Computed values

* CHCC(O)CCHCHC adsorbed on the Ir(111) surface: r²SCAN+rVV10//rev-vdW-DF2 (remark: the same calculation in rev-vdW-DF2 missed its lab check) formation energy w.r.t. CH4(g) + H2O(g) + H2(g) 8.50 eV
* CH3CH(CH3)NH adsorbed on the Si-terminated NiSi2(111) surface: optB88-vdW//rev-vdW-DF2 (remark: the same calculation in rev-vdW-DF2 missed its lab check) formation energy w.r.t. CH4(g) + NH3(g) + H2(g) 0.89 eV
* N on O's site in amorphous In-Ga oxide (In:Ga = 3:1), at an O site originally bonded to Ga at 1.81 Å, Ga at 1.99 Å, In at 2.10 Å, Fermi level at the conduction band minimum, against ½N2 and ½O2: HSE (remark: a learned potential made the glass; not checked against measurements, and a related check on crystals missed; one site in one model; includes a lasting rearrangement of the glass) formation energy at charge -1 3.96 eV
* CH2C(O)O adsorbed on the Ru(0001) surface: r²SCAN+rVV10//rev-vdW-DF2 (remark: the same calculation in rev-vdW-DF2 missed its lab check) formation energy w.r.t. CH4(g) + H2O(g) + H2(g) 1.68 eV
* Mo(CO)3 adsorbed on the Mo(111) surface: rev-vdW-DF2 (remark: this method missed its lab check) formation energy referenced to solid Mo and gas-phase CH4, H2O and H2 2.64 eV
* SiClF adsorbed on the Si-terminated NbSi2(10-12) surface: r²SCAN+rVV10//rev-vdW-DF2 (remark: the same calculation in rev-vdW-DF2 missed its lab check) E_f (vs. HF(g), SiH4(g), HCl(g), H2(g)) -2.61 eV
* Ti(NH)I2 adsorbed on the N/Ti-terminated TiN(100) surface: optB88-vdW//rev-vdW-DF2 (remark: the same calculation in rev-vdW-DF2 missed its lab check) formation energy referenced to solid Ti and gas-phase HI, NH3 and H2 -5.48 eV
* CHOH adsorbed on the Al-terminated Al3Ta(110) surface: rev-vdW-DF2 (remark: this method missed its lab check) formation energy w.r.t. CH4(g) + H2O(g) + H2(g) 1.77 eV
* a-In-Zn-O (In:Zn = 1:2) containing an O_i defect, at a site where it rests at charge 0 as a peroxide ion, with O bonded to Zn at 2.05 Å, Zn at 2.05 Å, Zn at 2.09 Å, and O bonded to Zn at 2.04 Å, In at 2.19 Å, Fermi level at the conduction band minimum, against ½O2: HISS (remark: a learned potential made the glass; not checked against measurements, and a related check on crystals missed; one site in one model) formation energy at charge 0 0.74 eV, formation energy at charge -2 -1.22 eV
* incoming H atom adsorbed on Rh(111) with 3.0 PF3 per nm² already on the surface, surface cell area 1.01 nm²: RPBE//rev-vdW-DF2 (remark: the same calculation in rev-vdW-DF2 missed its lab check on clean surfaces) formation energy relative to H2(g) -0.34 eV, change in E_ads with respect to the pristine surface (positive = less strongly bound) 0.03 eV
* (N2)_i in amorphous In–Ga–Zn–O (In:Ga:Zn = 3:2:1), void-adjacent site where it sits as molecular N2 in charge state 0, neither N bonded to a metal, E_F at the CBM, relative to N2 gas: r²SCAN (remark: a learned potential made the glass; not checked against measurements; without dispersion; one site in one model) formation energy at charge 0 1.69 eV
* a-In-Zn-O (In:Zn = 2:1) containing an O_i defect, at a site where it rests at charge 0 as a peroxide ion, with O bonded to In at 2.07 Å, In at 2.37 Å, and O bonded to Zn at 2.02 Å, In at 2.26 Å, In at 2.28 Å, Fermi level at the conduction band minimum, against ½O2: r²SCAN (remark: a learned potential made the glass; not checked against measurements, and a related check on crystals missed; one site in one model; includes a lasting rearrangement of the glass) formation energy at charge -2 -0.58 eV
* Al(CH2CHCH2)(C2H5) adsorbed on Al/Co-terminated CoAl(110): r²SCAN+rVV10//rev-vdW-DF2 (remark: the same calculation in rev-vdW-DF2 missed its lab check; the slab's lower magnetic state isn't used) E_form (ref. Al(s), CH4(g), H2(g)) 2.20 eV
* O-site N dopant in a-InGaZnO4, at an O site originally bonded to Ga at 1.92 Å, Zn at 2.00 Å, Ga at 2.11 Å, In at 2.25 Å, Fermi level at the conduction band minimum, against ½N2 and ½O2: HSE06 (relaxed in HSE06) (remark: a learned potential made the glass; not checked against measurements, and a related check on crystals missed; one site in one model) formation energy at charge +1 5.77 eV, formation energy at charge 0 4.88 eV, formation energy at charge -1 3.69 eV
* substitutional nitrogen impurity (N_O) in amorphous In-Ga-Zn-O of composition In:Ga:Zn = 1:2:1, former O site (originally 3 × Zn at 1.93/1.94/2.01 Å, 1 × Ga at 2.02 Å), E_F at CB edge, vs. 1/2 N2 and 1/2 O2: HSE (remark: a learned potential made the glass; not checked against measurements, and a related check on crystals missed; one site in one model) formation energy at charge +1 5.93 eV, formation energy at charge -1 4.15 eV
* H_i defect in amorphous In-Ga-Zn oxide, cation ratio In:Ga:Zn = 2:1:1, mean over 7 sites with 2 In around the site, Fermi level at the conduction band minimum, against ½H2: HSE (remark: a learned potential made the glass; not checked against measurements) energy of formation at charge -1, taking only the hydride form for charge -1 1.18 eV
* self-trapped holes (a peroxide at charge +2) in amorphous In-Ga-Zn oxide (In:Ga:Zn = 4:2:3), on atoms within a few Å of an O site at the top of the valence band, originally bonded to Ga at 1.83 Å, Zn at 1.89 Å, Zn at 1.92 Å, Fermi level at the conduction band minimum, against the perfect film: HISS (remark: a learned potential made the glass; not checked against measurements, and a related check on crystals missed; one site in one model) formation energy at charge +2 3.58 eV
* Al(CH3)3I adsorbed on the Al/Sc-terminated Al3Sc(111) surface: r²SCAN+rVV10//rev-vdW-DF2 (remark: the same calculation in rev-vdW-DF2 missed its lab check; an adsorbate has partly split) formation energy referenced to solid Al and gas-phase CH4, HI and H2 -0.56 eV
* H at an interstitial site near the interface between HfO2/SiO2 and strained Si0.75Ge0.25(001) (in-plane lattice parameter of Si), 1.0 Å into the Si0.75Ge0.25 from interface 1, the upper (001) face of Si0.75Ge0.25 against SiO2, bonded to 2 Si at charge +1, bonded to 1 Si at charge -1, Fermi level at the VBM of Si0.75Ge0.25, against H2 molecules: HSE (remark: one site in one model; probably a metastable form; not checked against measurements) formation energy of the defect with charge q = 0 1.65 eV
* an O vacancy near the interface of monoclinic HfO2(001) on amorphous SiO2, 0.7 Å into the monoclinic HfO2 from interface 1, at a site bonded to 2 Hf, Fermi level at the VBM of monoclinic HfO2, against O2 molecules: HSE (remark: one site in one model; not checked against measurements) formation energy of the defect with charge q = +2 -2.25 eV, formation energy of the defect with charge q = +1 1.67 eV, formation energy of the defect with charge q = 0 6.18 eV
* CCHC* on TiSi2(131) (C54 phase, Si/Ti termination, cell with a < b < c): rev-vdW-DF2 (remark: this method missed its lab check) formation energy ΔE_f with respect to gaseous CH4 and H2 3.52 eV
* Ru(dmbd)(CO) adsorbed on Al-terminated RuAl(100), dmbd: 2,3-dimethylbutadiene: optB88-vdW//rev-vdW-DF2 (remark: the same calculation in rev-vdW-DF2 missed its lab check) formation energy referenced to solid Ru and gas-phase CH4, H2O and H2 4.77 eV
* substitutional fluorine impurity (F_O) in amorphous In-Ga-Zn-O of composition In:Ga:Zn = 3:1:2, O site coordinated by one Ga (1.85 Å), two Zn (2.02, 2.05 Å) and one In (2.11 Å) in the pristine host, Fermi level at CBM, relative to ½F2 and ½O2: HISS (remark: a learned potential made the glass; not checked against measurements; one site in one model; the ion has left its site, so it's more like an interstitial near a neutral vacancy; includes a lasting rearrangement of the glass) formation energy at charge -1 0.65 eV
* OCHNCH(O)CO adsorbed on the Cu(111) surface: RPBE//rev-vdW-DF2 (remark: the same calculation in rev-vdW-DF2 missed its lab check; some starts fell apart, so it may be short-lived) E_f (vs. H2O(g), CH4(g), NH3(g), H2(g)) 8.06 eV